Computed values

According to r2SCAN meta-GGA, tetragonal MgCoO2 [P4/mmm] (remark: not the ground state; doubtful: the run may have ended in a false, metastable or unconverged electronic or spin state; without LO-TO splitting) has a highest optical phonon frequency at Γ of 471 cm-1.